DFT results

1. the reaction Ir(EtCp)* + O* → Ir(cyclo[C(CH2CH2)CHCHCHCH])* + OH* on Ir(100): harmonic transition-state theory on r2SCAN+rVV10//rev-vdW-DF2 (remark: the same calculation in rev-vdW-DF2 missed its lab check on barriers; an adsorbate's ring lies on the surface, and has nearly left its metal) lg(k_rev/s⁻¹) at 300 °C, site-normalised, unit coverages -1.2
2. surface reaction SiBr2I2_ads → SiBrI2_ads + Br_ads on C54-type TiSi2(131) terminated by both Si and Ti atoms (axis convention a < b < c): harmonic transition-state theory on r2SCAN+rVV10//rev-vdW-DF2 (remark: the same calculation in rev-vdW-DF2 missed its lab check on barriers; it probably has a faster way to split; an earlier saddle may be higher; a reactant or product has no intact minimum) lg(k_rev/s⁻¹) at 300 °C, site-normalised, unit coverages -0.8